Computed values

* largely disordered HfRu on amorphous HfSiO4 with 4.5 O/nm² between them: r2SCAN with HSE06 band edges (remark: a learned potential made the glass; doubtful) p-type barrier height 4.512 eV
* a-SiO2/largely crystalline HfO2 stack with a dipole layer of 50% Nd/50% P oxide: r2SCAN with HSE06's opening (remark: a learned potential made the glass; 4f levels left out) theoretical slab E_g 4.977 eV
* P6/mmm NbB2(11-20) on I4mm BaSrTi2O6(110) [perovskite (100)]: r2SCAN+rVV10 with HSE06 band edges (remark: this method failed a lab check: a barrier's change between two metals on one substrate) n-type barrier height 0.29 eV, p-type barrier height 3.02 eV
* PdCoO2(0001) contact to NaH(100): r2SCAN+rVV10 with HSE06 band edges (remark: this method failed a lab check: a barrier's change between two metals on one substrate) n-type barrier height 0.50 eV, p-type barrier height 4.40 eV
* Ho on AlN(000-1): r2SCAN with HSE06 band edges (remark: this method failed its lab check; 4f levels left out) n-type barrier height 1.78 eV, p-type barrier height 3.83 eV
* P-6m2 WC(10-10) on Im-3 IrP3(100): r2SCAN+rVV10 (remark: this method failed a lab check: work of separation) work of separation W_sep 3.01 J/m2
* monoclinic ZrO2(110) covered by Bi2Se3O10(11-1): r2SCAN+rVV10 with HSE06 band edges valence band offset E_v(Bi2Se3O10) − E_v(ZrO2) -0.47 eV
* CdGeAs2(101) covered by CdSnP2(101), coincidence cell 2: r2SCAN+rVV10 (remark: not checked against measurements) valence band offset E_v(CdSnP2) − E_v(CdGeAs2) -0.38 eV, conduction band offset E_c(CdSnP2) − E_c(CdGeAs2) 0.33 eV
* Cr3Si/InGaAs2(001) interface: r²SCAN γ_int 1.95 J/m2
* Al(001) on top of CaF2(110): r2SCAN+rVV10 with HSE06 band edges n-type barrier height 3.22 eV
* rhombohedral LaAlO3(01-12)/NaLuS2(10-14) stack: r2SCAN+rVV10 shortest interatomic distance across the interface 2.06 Å
* Fm-3m LuS(100) on Pbam Bi2Al4O9(010): r2SCAN+rVV10 with HSE06 band edges (remark: this method failed a lab check: a barrier's change between two metals on one substrate) n-type barrier height 1.12 eV, p-type barrier height 2.74 eV
* ZrB12(100)/ZnAs(100) stack: r2SCAN+rVV10 shortest interatomic distance across the interface 1.99 Å, interface dipole Δ -0.15 eV
* YGe(001)/TiC(100) stack: r2SCAN+rVV10 work of separation W_sep 1.90 J/m2, shortest interatomic distance across the interface 1.94 Å, contact potential across the interface -1.35 eV
* I4/mmm Pt2Si(100) on F-43m InAs(100): r2SCAN+rVV10 with HSE06 band edges (remark: this method failed a lab check: a barrier's change between two metals on one substrate) n-type barrier height -0.19 eV, p-type barrier height 0.48 eV
* crystalline Nb3TaC4 in contact with a-HfO2, with 2 interfacial O atoms per nm²: r²SCAN (remark: a learned potential made the glass; this method failed its lab check) effective metal work function 4.930 eV
* MgAg(110)/MoSe2(0001) stack: r2SCAN+rVV10 shortest interatomic distance across the interface 2.75 Å, interface dipole Δ -0.38 eV
* RuAl(110)/Cu3PSe4(010) stack: r2SCAN+rVV10 shortest interatomic distance across the interface 2.27 Å, interface dipole Δ 0.07 eV
* YNi3 on Si(111): r²SCAN γ_int -0.49 J/m2
* ferroelectric orthorhombic ZrO2(100)/BaS3(001) stack: r2SCAN+rVV10 work of separation W_sep 0.54 J/m2, shortest interatomic distance across the interface 2.75 Å, interface dipole Δ 0.06 eV
* Zr3V on amorphous SiO2: r²SCAN (remark: a learned potential made the glass) effective metal work function 3.604 eV, vacuum work function of the separated metal slab 3.428 eV, unrelaxed W_sep 2.932 J/m2
* GaN with an a-Ti0.6Al0.4O1.8 overlayer: r2SCAN with hybrid band edges (remark: a learned potential made the glass) hole injection barrier 1.091 eV
* Pb(111)/GaTe monolayer: r2SCAN+rVV10 unrelaxed work of adhesion 0.329 J/m2, interfacial spacing 3.512 Å, WF of the contact 3.849 eV, vacuum-level shift ΔE_vac upon sheet adsorption 0.095 eV
* CaI2 (2L): r2SCAN+rVV10 (remark: this method failed a lab check: normal stiffness) normal stiffness per unit area 27.9 GPa/nm
* interface of Sr0.5Pb0.5SnO3 with BaZr0.5Sn0.5O3, strained to Sr0.5Pb0.5SnO3 (001): a dielectric-dependent hybrid+SOC valence band offset E_v(Sr0.5Pb0.5SnO3) − E_v(BaZr0.5Sn0.5O3) 0.968 eV, theoretical bandgap of Sr0.5Pb0.5SnO3 3.290 eV, theoretical bandgap of BaZr0.5Sn0.5O3 6.825 eV
* CuAl(001) contact to InGaAs2(100) [zincblende (110)]: r2SCAN+rVV10 with HSE06 band edges (remark: this method failed a lab check: a barrier's change between two metals on one substrate) n-type barrier height 0.00 eV, p-type barrier height 0.56 eV
* TiO2(112) (I41/amd)/Sr3Ti2O7(001) stack: r2SCAN+rVV10 work of separation W_sep 0.85 J/m2, shortest interatomic distance across the interface 2.42 Å, interface dipole Δ 1.83 eV
* largely disordered Mg3Nb in contact with a-HfO2, with 4.5 interfacial O atoms per nm²: r²SCAN (remark: a learned potential made the glass) vacuum work function of the separated metal slab 3.902 eV
* CoSi2(111)/InVO4(010) stack: r2SCAN+rVV10 (remark: this method failed a lab check: work of separation) work of separation W_sep 1.78 J/m2
* P-31m BaSb2O6(11-20) on I41/amd HfSiO4(110): r2SCAN+rVV10 with HSE06 band edges valence band offset E_v(BaSb2O6) − E_v(HfSiO4) 0.45 eV, conduction band offset E_c(BaSb2O6) − E_c(HfSiO4) -1.98 eV
* AlInAs2(100) [zincblende (110)] covered by cubic CuI(110): r2SCAN+rVV10 with dielectric-dependent hybrid r2SCAN band edges (remark: not checked against measurements) valence band offset E_v(CuI) − E_v(AlInAs2) -0.36 eV, conduction band offset E_c(CuI) − E_c(AlInAs2) 0.98 eV
* CuAl2/Ge(110) interface: r²SCAN γ_int 0.89 J/m2